Sr3Hf2ZrO9 (P4/mmm, #123) (biaxially strained by +1.5% in the (001) plane) was studied in r²SCAN, where its strain normal to the (001) plane equals -0.634 %.
baddeleyite-type HfO2 (biaxially strained by +1% in the (001) plane) was studied in GGA-PBE, where its strain normal to the (001) plane equals -0.873 %.
Within GGA-PBEsol, ordered In0.5Ga0.25Al0.25Sb (P-4m2, #115) (biaxially strained by +1.2% in the (001) plane) is found to have a strain normal to the (001) plane of -1.187 %.
Within GGA-PBEsol, α-LiFeO2-type LiInO2 (biaxially strained by +3% in the (001) plane) is found to have a strain normal to the (001) plane of -3.906 %.
PbSnSeTe (P4/mmm, #123) (biaxially strained by -3% in the (001) plane) was studied in GGA-PBE, where its strain normal to the (001) plane equals 0.400 %.
LaCo2As2 (I4/mmm, #139) (biaxially strained by -1.5% in the (001) plane) was studied in GGA-PBEsol, where its strain normal to the (001) plane equals 3.320 %.
Within GGA-PBE, SrCaTiO4 (I4mm) (-3% biaxial strain in the (001) plane) is found to have a strain normal to the (001) plane of 2.256 %.
Within GGA-PBEsol, Mn3FeNi4 (P4/mmm, #123) (biaxially strained by +1% in the (001) plane) is found to have a strain normal to the (001) plane of -1.602 %.
ordered Ba0.5Ca0.5Hf0.5Ti0.5O3 (I-4, #82) (biaxially strained by -4.5% in the (001) plane) was studied in DFT-LDA, where its strain normal to the (001) plane equals 3.543 %.
zhangpeishanite (BaFCl) (biaxially strained by +1.6% in the (001) plane) was studied in GGA-PBE, where its strain normal to the (001) plane equals -1.770 %.
CdIn2Se4 (P-42m) (+1% biaxial strain in the (001) plane) was studied in r²SCAN, where its strain normal to the (001) plane equals -1.159 %.
Pb2TiSnO6 (P4mm, #99) (biaxially strained by +2% in the (001) plane) was studied in GGA-PBEsol, where its strain normal to the (001) plane equals -2.167 %.
Within GGA-PBEsol, Fe9PtPd2 (P4/mmm, #123) (biaxially strained by -0.5% in the (001) plane) is found to have a strain normal to the (001) plane of 0.882 %.
Within GGA-PBEsol, CaBe2Ge2-type SrPt2As2 (biaxially strained by -3% in the (001) plane) is found to have a strain normal to the (001) plane of 3.889 %.
chalcopyrite AgInSe2 (I-42d) (-1% biaxial strain in the (001) plane) was studied in GGA-PBEsol, where its strain normal to the (001) plane equals 1.488 %.
TiMoN (I-4m2, #119) (biaxially strained by -1.6% in the (001) plane) was studied in r²SCAN, where its strain normal to the (001) plane equals 1.622 %.
Within GGA-PBE, Si5CGe4 (I-4m2, #119) (biaxially strained by -1% in the (001) plane) is found to have a strain normal to the (001) plane of 0.710 %.
Within DFT-LDA, NaAgSe (P4/nmm, #129) (biaxially strained by +0.75% in the (001) plane) is found to have a strain normal to the (001) plane of -0.686 %.
beta-Fe2PO5 (I41/amd, #141) (biaxially strained by -1% in the (001) plane) was studied in GGA-PBEsol, where its strain normal to the (001) plane equals 1.206 %.
Within GGA-PBEsol, Ga2AlSb3 (I-4m2, #119) (biaxially strained by -3% in the (001) plane) is found to have a strain normal to the (001) plane of 2.779 %.
Within GGA-PBE, ordered W0.5Mo0.5O3 (P4mm, #99) (biaxially strained by -1.5% in the (001) plane) (remark: doubtful) is found to have a strain normal to the (001) plane of 2.506 %.
CoAgCuAl (I-4m2, #119) (biaxially strained by -2% in the (001) plane) was studied in GGA-PBEsol, where its strain normal to the (001) plane equals 2.680 %.
Within GGA-PBEsol, GaBP2 (P-4m2) (-2% biaxial strain in the (001) plane) is found to have a strain normal to the (001) plane of 1.290 %.
Within rev-vdW-DF2, Fe2SSe (P4/nmm) (+3% biaxial strain in the (001) plane) (remark: doubtful) is found to have a strain normal to the (001) plane of -3.438 %.
Within r²SCAN, TiNbCuAl5 (P4/mmm, #123) (biaxially strained by -2% in the (001) plane) is found to have a strain normal to the (001) plane of 1.107 %.
ordered Si0.5Ge0.25Sn0.25 (P-4m2, #115) (biaxially strained by +0.75% in the (001) plane) was studied in GGA-PBE, where its strain normal to the (001) plane equals -0.575 %.
Within GGA-PBEsol, rutile MnF2 (biaxially strained by +3.6% in the (001) plane) (remark: not the ground state) is found to have a strain normal to the (001) plane of -3.179 %.
Within GGA-PBEsol, Pb4SnSe5 (I4/mmm, #139) (biaxially strained by -0.8% in the (001) plane) is found to have a strain normal to the (001) plane of 0.128 %.
tetrataenite (FeNi) (biaxially strained by -2% in the (001) plane) was studied in GGA-PBEsol, where its strain normal to the (001) plane equals 1.978 %.
Within r²SCAN, SrCaGaTaO6 (I-4) (+1.2% biaxial strain in the (001) plane) is found to have a strain normal to the (001) plane of -0.932 %.
CuAu-ordered AlGaN2 (P-4m2) (+2% biaxial strain in the (001) plane) was studied in GGA-PBEsol, where its strain normal to the (001) plane equals -2.311 %.
Within GGA-PBEsol, Co3Pt2Cu3 (P4mm, #99) (biaxially strained by -1% in the (001) plane) is found to have a strain normal to the (001) plane of 1.276 %.